With RPBE at r²SCAN's lattice, we obtain for an interstitial hydrogen atom in monoclinic HfO$_{2}$ (defect charge -1, C1 point symmetry) a ⟨d(H–Hf)⟩ over 2 Hf neighbors of the defect H of 1.981 angstrom.